Calculations on the (100) face of Al3Mn (P42/mnm) (15.5 Å thick film) with PBEsol yield a density of states within about 0.2 eV of the Fermi level of 0.462 states/eV per atom, a spin polarisation near the Fermi level of 27.89 % and a largest spin moment on one atom of 2.476 μB.
With r²SCAN+rVV10+SOC, we obtain for Pt4Sc5Sn (P4/mmm) a density of states within about 0.2 eV of the Fermi level of 0.537 states/eV per atom.
Calculations on the (11-20) face of Co2PtTe6 (P-31m) (6.7 Å thick film) with EV93 (remark: doubtful) yield a density of states within about 0.2 eV of the Fermi level of 0.880 states/eV per atom.
With PBEsol, we obtain for the (0001) face of Mo3Ti4 (R-3m) (12.8 Å thick film) a density of states within about 0.2 eV of the Fermi level of 1.467 states/eV per atom.
Calculations on a (111) film of Mn8N (about 8 Å thick, with Fe for the outermost Mn) with HSE06 yield a density of states within about 0.2 eV of the Fermi level of 0.288 states/eV per atom, a spin polarisation near the Fermi level of -47.17 % and a largest spin moment on one atom of 3.556 μB.
With r2SCAN, we obtain for the (110) face of ScZn2Zr (P4/mmm) (6.9 Å thick film) a density of states within about 0.2 eV of the Fermi level of 1.047 states/eV per atom.
With PBEsol, we obtain for the (10-10) face of Ag5Al (P-3m1) (10.0 Å thick film) a density of states within about 0.2 eV of the Fermi level of 0.294 states/eV per atom.
With TASK, we obtain for the (100) face of Au2Pd6Zr (C2/m) (16.8 Å thick film) a density of states within about 0.2 eV of the Fermi level of 0.420 states/eV per atom.